Within rev-vdW-DF2, Ta2I10(s) (molecular crystal, space group P-1, 1 formula unit per primitive cell, hypothetical packing copied from the Nb analogue) is found to have a Ta-I bond length (avg.) of 2.767 Å and a closest intermolecular I···I contact of 3.93 Å.